Computed values

With r²SCAN+rVV10 with HSE06 band edges, we obtain for the Li$_2$S (111)/LiCl (100) heterointerface a valence offset (film less substrate) of 1.70 eV and a conduction offset (film less substrate) of -1.87 eV.

With r²SCAN+rVV10 with HSE06 band edges, we obtain for the Cu$_3$PSe$_4$ (010)/BaMg$_2$P$_2$ (0001) heterointerface a valence offset (film less substrate) of -0.0709 eV and a conduction offset (film less substrate) of -0.756 eV.

Calculations on the AlAs(111)A [F-43m]/Ag2BaSnSe4(010) [I222] heterointerface with r²SCAN+rVV10 with HSE06 band edges yield a valence offset (film less substrate) of -1.39 eV and a conduction offset (film less substrate) of -0.284 eV.

With r²SCAN+rVV10 with HSE06 band edges, we obtain for the YCuS$_2$ (100)/KLaS$_2$ (10-14) heterointerface a valence offset (film less substrate) of 0.298 eV and a conduction offset (film less substrate) of -0.496 eV.

With r²SCAN+rVV10 with HSE06 band edges, we obtain for P212121 GeF2(100) on P42/nmc ZrO2(001) a valence offset (film less substrate) of 2.30 eV and a conduction offset (film less substrate) of 1.75 eV.

With r²SCAN+rVV10 with HSE06 band edges, we obtain for Fm-3m NaCl(100) on I4/mmm Ca2ZnN2(001) a valence offset (film less substrate) of -4.75 eV and a conduction offset (film less substrate) of 0.334 eV.

Calculations on C2/c SrAl4O7(110) on P4/nmm SnO(001) with r²SCAN+rVV10 with HSE06 band edges yield a valence offset (film less substrate) of -2.99 eV and a conduction offset (film less substrate) of 2.35 eV.

Calculations on R-3m Sb2Te2Se(0001) on Fd-3m C(111) with r²SCAN+rVV10 with HSE06 band edges yield a valence offset (film less substrate) of 1.37 eV and a conduction offset (film less substrate) of -3.73 eV.